| Crystal | Space group | Theory | Result |
|---|---|---|---|
| Y2Mg2Ru | I4/mmm | r2SCAN+rVV10 | spin polarisation of the current, negative for the minority spin 0.0 %; root-mean-square Fermi velocity 6.31 10⁵ m/s; lowest plasma frequency of any direction 4.17 eV; resistivity times mean free path 16.0 10⁻¹⁶ Ω m²; resistivity times mean free path, along the best axis 11.4 10⁻¹⁶ Ω m²; resistivity times mean free path, along the worst axis 19.9 10⁻¹⁶ Ω m² |
| A15 V3Ir | - | DFT-r2SCAN | spin polarisation of the current, negative for the minority spin 0.0 %; lowest plasma frequency of any direction 3.93 eV; highest plasma frequency of any direction 3.93 eV; resistivity times mean free path 14.1 10⁻¹⁶ Ω m²; resistivity times mean free path, along the best axis 14.1 10⁻¹⁶ Ω m²; resistivity times mean free path, along the worst axis 14.1 10⁻¹⁶ Ω m² |
| La2C2I | Pnma | DFT-r2SCAN | spin polarisation of the current, negative for the minority spin 0.0 %; lowest plasma frequency of any direction 0.66 eV; highest plasma frequency of any direction 4.08 eV; resistivity times mean free path 37.7 10⁻¹⁶ Ω m²; resistivity times mean free path, along the best axis 17.9 10⁻¹⁶ Ω m²; resistivity times mean free path, along the worst axis 183.4 10⁻¹⁶ Ω m² |
| MgRuB2 | Pnma | DFT-r2SCAN | spin polarisation of the current, negative for the minority spin 0.0 %; lowest plasma frequency of any direction 1.56 eV; highest plasma frequency of any direction 3.09 eV; resistivity times mean free path 30.4 10⁻¹⁶ Ω m²; resistivity times mean free path, along the best axis 19.8 10⁻¹⁶ Ω m²; resistivity times mean free path, along the worst axis 58.2 10⁻¹⁶ Ω m² |
| Nb2CS MAX phase | P6_3/mmc | DFT-r2SCAN | spin polarisation of the current, negative for the minority spin 0.0 %; lowest plasma frequency of any direction 2.92 eV; highest plasma frequency of any direction 5.69 eV; resistivity times mean free path 11.8 10⁻¹⁶ Ω m²; product of resistivity and mean free path along the best axis 9.2 10⁻¹⁶ Ω m²; resistivity times mean free path, along the worst axis 27.8 10⁻¹⁶ Ω m² |
| ordered MnGa0.5Al0.5 | I4/mmm | DFT-r2SCAN | spin polarisation of the current, negative for the minority spin 0.0 %; lowest plasma frequency of any direction 2.96 eV; highest plasma frequency of any direction 5.01 eV; resistivity times mean free path 17.3 10⁻¹⁶ Ω m²; resistivity times mean free path, along the best axis 10.0 10⁻¹⁶ Ω m²; resistivity times mean free path, along the worst axis 27.2 10⁻¹⁶ Ω m² |
| BaIrAs | P6_3/mmc | r2SCAN+rVV10 | spin polarisation of the current, negative for the minority spin 0.0 %; root-mean-square Fermi velocity 4.67 10⁵ m/s; lowest plasma frequency of any direction 1.75 eV; resistivity times mean free path 14.0 10⁻¹⁶ Ω m²; resistivity times mean free path, along the best axis 10.2 10⁻¹⁶ Ω m²; resistivity times mean free path, along the worst axis 52.1 10⁻¹⁶ Ω m² |
| ZrNi4P2 | P4_2/mnm | DFT-r2SCAN | spin polarisation of the current, negative for the minority spin 0.0 %; lowest plasma frequency of any direction 3.26 eV; highest plasma frequency of any direction 3.49 eV; resistivity times mean free path 12.0 10⁻¹⁶ Ω m²; resistivity times mean free path, along the best axis 10.8 10⁻¹⁶ Ω m²; resistivity times mean free path, along the worst axis 12.7 10⁻¹⁶ Ω m² |
| ThAs2 | I4/mmm | r2SCAN+rVV10 | spin polarisation of the current, negative for the minority spin 0.0 % |
| Th2Al2C3 | Pnnm | DFT-r2SCAN | spin polarisation of the current, negative for the minority spin 0.0 %; lowest plasma frequency of any direction 0.29 eV; highest plasma frequency of any direction 0.63 eV; resistivity times mean free path 393.0 10⁻¹⁶ Ω m²; resistivity times mean free path, along the best axis 252.9 10⁻¹⁶ Ω m²; resistivity times mean free path, along the worst axis 885.0 10⁻¹⁶ Ω m² |
| ThPtCd | P-62m | DFT-r2SCAN | spin polarisation of the current, negative for the minority spin 0.0 %; lowest plasma frequency of any direction 3.63 eV; highest plasma frequency of any direction 4.48 eV; resistivity times mean free path 15.1 10⁻¹⁶ Ω m²; resistivity times mean free path, along the best axis 11.7 10⁻¹⁶ Ω m²; resistivity times mean free path, along the worst axis 17.6 10⁻¹⁶ Ω m² |
| Pd3Tl2Bi | P6/mmm | r2SCAN+rVV10 | spin polarisation of the current, negative for the minority spin 0.0 %; root-mean-square Fermi velocity 6.58 10⁵ m/s; lowest plasma frequency of any direction 4.68 eV; resistivity times mean free path 11.8 10⁻¹⁶ Ω m²; resistivity times mean free path, along the best axis 8.7 10⁻¹⁶ Ω m²; resistivity times mean free path, along the worst axis 14.3 10⁻¹⁶ Ω m² |
| YRuSi | Pnma | DFT-r2SCAN | spin polarisation of the current, negative for the minority spin 0.0 %; lowest plasma frequency of any direction 2.02 eV; highest plasma frequency of any direction 3.80 eV; resistivity times mean free path 16.9 10⁻¹⁶ Ω m²; resistivity times mean free path, along the best axis 11.5 10⁻¹⁶ Ω m²; resistivity times mean free path, along the worst axis 30.6 10⁻¹⁶ Ω m² |
| La6Ge2I5Br2 | C2/m | r2SCAN+rVV10 | spin polarisation of the current, negative for the minority spin 0.0 %; root-mean-square Fermi velocity 3.54 10⁵ m/s; lowest plasma frequency of any direction 0.33 eV; resistivity times mean free path 68.5 10⁻¹⁶ Ω m²; resistivity times mean free path, along the best axis 33.2 10⁻¹⁶ Ω m²; highest plasma frequency 2.38 eV |
| W2Tc2Al11 | P-1 | DFT-r2SCAN | spin polarisation of the current, negative for the minority spin 0.0 %; lowest plasma frequency of any direction 1.27 eV; highest plasma frequency of any direction 2.57 eV; resistivity times mean free path 59.7 10⁻¹⁶ Ω m²; resistivity times mean free path, along the best axis 35.3 10⁻¹⁶ Ω m²; resistivity times mean free path, along the worst axis 102.2 10⁻¹⁶ Ω m² |
| ZrTiInN | P-3m1 | DFT-r2SCAN | spin polarisation of the current, negative for the minority spin 0.0 %; lowest plasma frequency of any direction 2.19 eV; highest plasma frequency of any direction 3.14 eV; resistivity times mean free path 23.7 10⁻¹⁶ Ω m²; resistivity times mean free path, along the best axis 19.3 10⁻¹⁶ Ω m²; resistivity times mean free path, along the worst axis 42.9 10⁻¹⁶ Ω m² |
| RbW4S8 | P-1 | r2SCAN+rVV10 | spin polarisation of the current, negative for the minority spin 0.0 %; root-mean-square Fermi velocity 4.45 10⁵ m/s; lowest plasma frequency of any direction 0.09 eV; resistivity times mean free path 89.1 10⁻¹⁶ Ω m²; resistivity times mean free path, along the best axis 30.5 10⁻¹⁶ Ω m²; highest plasma frequency 2.71 eV |
| HfVAl5Si | Pmm2 | DFT-PBE | spin polarisation of the current, negative for the minority spin 0.0 % |
| Hf4Al3 | P6/mmm | r2SCAN+rVV10 | spin polarisation of the current, negative for the minority spin 0.0 %; root-mean-square Fermi velocity 5.24 10⁵ m/s; lowest plasma frequency of any direction 2.71 eV; resistivity times mean free path 22.1 10⁻¹⁶ Ω m²; resistivity times mean free path, along the best axis 12.3 10⁻¹⁶ Ω m²; resistivity times mean free path, along the worst axis 36.8 10⁻¹⁶ Ω m² |
| TiNiP | Pnma | DFT-PBEsol | spin polarisation of the current, negative for the minority spin 0.0 % |
| NbV2 | P63/mmc | DFT-r2SCAN | spin polarisation of the current, negative for the minority spin 0.0 %; lowest plasma frequency of any direction 2.41 eV; highest plasma frequency of any direction 2.44 eV; resistivity times mean free path 18.8 10⁻¹⁶ Ω m²; resistivity times mean free path, along the best axis 18.4 10⁻¹⁶ Ω m²; resistivity times mean free path, along the worst axis 19.0 10⁻¹⁶ Ω m² |
| W3P | I-42m | DFT-r2SCAN | spin polarisation of the current, negative for the minority spin 0.0 %; lowest plasma frequency of any direction 2.67 eV; highest plasma frequency of any direction 3.19 eV; resistivity times mean free path 18.3 10⁻¹⁶ Ω m²; resistivity times mean free path, along the best axis 14.2 10⁻¹⁶ Ω m²; resistivity times mean free path, along the worst axis 21.5 10⁻¹⁶ Ω m² |
| Ta3Co2Ru4B6 | P1 | DFT-r2SCAN | spin polarisation of the current, negative for the minority spin -24 %; lowest plasma frequency of any direction 1.27 eV; highest plasma frequency of any direction 1.57 eV; resistivity times mean free path 34.2 10⁻¹⁶ Ω m²; resistivity times mean free path, along the best axis 28.5 10⁻¹⁶ Ω m²; resistivity times mean free path, along the worst axis 41.0 10⁻¹⁶ Ω m² |
| TaCuGa | Cmcm | DFT-r2SCAN | spin polarisation of the current, negative for the minority spin 0.0 %; lowest plasma frequency of any direction 2.16 eV; highest plasma frequency of any direction 3.04 eV; resistivity times mean free path 27.9 10⁻¹⁶ Ω m²; resistivity times mean free path, along the best axis 20.2 10⁻¹⁶ Ω m²; resistivity times mean free path, along the worst axis 36.2 10⁻¹⁶ Ω m² |
| CsIn3Bi | P4/nmm | r2SCAN+rVV10 | spin polarisation of the current, negative for the minority spin 0.0 %; root-mean-square Fermi velocity 4.67 10⁵ m/s; lowest plasma frequency of any direction 0.78 eV; resistivity times mean free path 27.4 10⁻¹⁶ Ω m²; resistivity times mean free path, along the best axis 18.7 10⁻¹⁶ Ω m²; resistivity times mean free path, along the worst axis 372.3 10⁻¹⁶ Ω m² |
| Sr5HgGe2 | I4/mcm | DFT-PBE | spin polarisation of the current, negative for the minority spin 0.0 % |
| Lu2PbC | P63/mmc | r2SCAN+rVV10 | spin polarisation of the current, negative for the minority spin 0.0 %; root-mean-square Fermi velocity 6.18 10⁵ m/s; lowest plasma frequency of any direction 1.24 eV; resistivity times mean free path 20.1 10⁻¹⁶ Ω m²; resistivity times mean free path, along the best axis 14.0 10⁻¹⁶ Ω m²; resistivity times mean free path, along the worst axis 174.4 10⁻¹⁶ Ω m² |
| Ba3Ge3I2 | C2/m | r2SCAN+rVV10 | spin polarisation of the current, negative for the minority spin 0.0 %; root-mean-square Fermi velocity 4.04 10⁵ m/s; lowest plasma frequency of any direction 0.36 eV; resistivity times mean free path 65.7 10⁻¹⁶ Ω m²; resistivity times mean free path, along the best axis 35.1 10⁻¹⁶ Ω m²; resistivity times mean free path, along the worst axis 812.7 10⁻¹⁶ Ω m² |
| BaNi2Ge2 | Pnma | DFT-r2SCAN | spin polarisation of the current, negative for the minority spin 0.0 % |
| Zr4P3Te2 | R-3m | r2SCAN+rVV10 | spin polarisation of the current, negative for the minority spin 0.0 %; root-mean-square Fermi velocity 5.03 10⁵ m/s; lowest plasma frequency of any direction 0.82 eV; resistivity times mean free path 22.9 10⁻¹⁶ Ω m²; resistivity times mean free path, along the best axis 15.7 10⁻¹⁶ Ω m²; resistivity times mean free path, along the worst axis 251.4 10⁻¹⁶ Ω m² |
| Ti3P | I-4 | DFT-r2SCAN | spin polarisation of the current, negative for the minority spin 0.0 %; lowest plasma frequency of any direction 1.30 eV; highest plasma frequency of any direction 1.68 eV; resistivity times mean free path 35.8 10⁻¹⁶ Ω m²; resistivity times mean free path, along the best axis 27.1 10⁻¹⁶ Ω m²; resistivity times mean free path, along the worst axis 42.7 10⁻¹⁶ Ω m² |
| CaScO2 | R-3m | DFT-r2SCAN | spin polarisation of the current, negative for the minority spin 0.0 %; lowest plasma frequency of any direction 4.54 eV; highest plasma frequency of any direction 5.23 eV; resistivity times mean free path 12.2 10⁻¹⁶ Ω m²; resistivity times mean free path, along the best axis 11.5 10⁻¹⁶ Ω m²; resistivity times mean free path, along the worst axis 14.1 10⁻¹⁶ Ω m² |